Simulation summary

low-density a-InGaZnO4 (ρ = 5.53 g/cm³), Ga atom (bonded to 4 O; 3.61 Å from the defect) at an O vacancy (charge +2; the missing O was bonded to 2 In and 2 Zn; nearest metals In at 2.0 Å, Zn at 2.5 Å, In at 2.6 Å, Zn at 3.1 Å and Zn at 3.3 Å) by r²SCAN (remark: not checked against measurements; a learned potential made the glass; includes a lasting rearrangement of the glass; without the cell's charged background, about 0.2 eV higher per unit of positive charge; with the core hole its sign may differ) => initial-state Ga 1s binding-energy shift (relative to its element's mean in the defect-free film) 0.36 eV, initial-state Ga 1s binding-energy shift (relative to the same atom without the defect) -0.16 eV
amorphous In-Ga-O with In:Ga = 1:1, Ga atom (bonded to 4 O; 3.98 Å from the defect) at an O vacancy holding one H (charge +1; as H on metal; the missing O was bonded to 1 In and 2 Ga; nearest metals Ga at 1.7 Å, In at 2.2 Å, Ga at 2.8 Å, In at 3.4 Å and Ga at 3.6 Å) by r²SCAN (remark: not checked against measurements; a learned potential made the glass; includes a lasting rearrangement of the glass; without the cell's charged background, about 0.2 eV higher per unit of positive charge; with the core hole its sign may differ) => initial-state Ga 1s binding-energy shift (relative to its element's mean in the defect-free film) -0.18 eV, initial-state Ga 1s binding-energy shift (relative to the same atom without the defect) -0.22 eV
non-crystalline In–Ga–Zn oxide with [In]:[Ga]:[Zn] = 1:2:1, Ga atom (bonded to 5 O; 2.50 Å from the defect) at interstitial H (charge +1; as a hydroxyl; nearest metals Ga at 2.5 Å, In at 2.7 Å, Zn at 2.7 Å, In at 2.9 Å and Ga at 2.9 Å) by r²SCAN (remark: not checked against measurements; a learned potential made the glass; without the cell's charged background, about 0.2 eV higher per unit of positive charge; with the core hole its sign may differ) => initial-state Ga 1s binding-energy shift (relative to its element's mean in the defect-free film) -0.05 eV, initial-state Ga 1s binding-energy shift (relative to the same atom without the defect) 0.22 eV
amorphous In-Ga-O with In:Ga = 3:1, Ga atom (bonded to 4 O; to 5 O without the defect; 2.16 Å from the defect) at an O vacancy (charge +2; the missing O was bonded to 4 In and 1 Ga; nearest metals Ga at 2.2 Å, In at 2.2 Å, In at 2.4 Å, In at 2.5 Å and In at 2.6 Å) by r²SCAN (remark: not checked against measurements; a learned potential made the glass; includes a lasting rearrangement of the glass; without the cell's charged background, about 0.2 eV higher per unit of positive charge; with the core hole its sign may differ) => initial-state Ga 1s binding-energy shift (relative to its element's mean in the defect-free film) 0.51 eV, initial-state Ga 1s binding-energy shift (relative to the same atom without the defect) 0.48 eV
amorphous Ga2O3, Ga atom (bonded to 6 O; 3.57 Å from the defect) at interstitial H (charge -1; as a hydroxyl; nearest metals Ga at 2.5 Å, Ga at 2.5 Å, Ga at 2.6 Å, Ga at 2.7 Å and Ga at 2.7 Å) by r²SCAN (remark: not checked against measurements; a learned potential made the glass; metals trap two of the electrons, and in HSE06 such forms are almost never as stable as charge +1; includes a lasting rearrangement of the glass; without the cell's charged background, about 0.2 eV higher per unit of positive charge; with the core hole its sign may differ) => initial-state Ga 1s binding-energy shift (relative to its element's mean in the defect-free film) -0.01 eV, initial-state Ga 1s binding-energy shift (relative to the same atom without the defect) 0.12 eV
amorphous In-Ga-Zn oxide (In:Ga:Zn = 2:2:1), Ga atom (bonded to 4 O; 3.39 Å from the defect) at interstitial H (charge -1; as H on metal; nearest metals In at 1.7 Å, In at 3.1 Å, In at 3.2 Å, Ga at 3.4 Å and Ga at 3.5 Å) by r²SCAN (remark: not checked against measurements; a learned potential made the glass; usually not the lowest form at this charge; includes a lasting rearrangement of the glass; without the cell's charged background, about 0.2 eV higher per unit of positive charge; with the core hole its sign may differ) => initial-state Ga 1s binding-energy shift (relative to its element's mean in the defect-free film) 0.52 eV, initial-state Ga 1s binding-energy shift (relative to the same atom without the defect) 0.21 eV
amorphous Ga-Zn oxide (Ga:Zn = 1:1), Ga atom (bonded to 4 O; 2.98 Å from the defect) at an O vacancy (charge +2; the missing O was bonded to 1 Ga and 3 Zn; nearest metals Ga at 2.1 Å, Zn at 2.2 Å, Zn at 2.2 Å, Zn at 2.2 Å and Ga at 3.0 Å) by r²SCAN (remark: not checked against measurements; a learned potential made the glass; includes a lasting rearrangement of the glass; without the cell's charged background, about 0.2 eV higher per unit of positive charge; with the core hole its sign may differ) => initial-state Ga 1s binding-energy shift (relative to its element's mean in the defect-free film) 0.30 eV, initial-state Ga 1s binding-energy shift (relative to the same atom without the defect) 0.26 eV
non-crystalline In–Ga–Zn oxide with [In]:[Ga]:[Zn] = 1:3:2, Ga atom (bonded to 4 O; 3.52 Å from the defect) at interstitial H (charge -1; as a hydroxyl; nearest metals Zn at 2.5 Å, In at 2.7 Å, Ga at 2.8 Å, In at 2.8 Å and In at 3.0 Å) by r²SCAN (remark: not checked against measurements; a learned potential made the glass; metals trap two of the electrons, and in HSE06 such forms are almost never as stable as charge +1; includes a lasting rearrangement of the glass; without the cell's charged background, about 0.2 eV higher per unit of positive charge; with the core hole its sign may differ) => initial-state Ga 1s binding-energy shift (relative to its element's mean in the defect-free film) 0.15 eV, initial-state Ga 1s binding-energy shift (relative to the same atom without the defect) 0.09 eV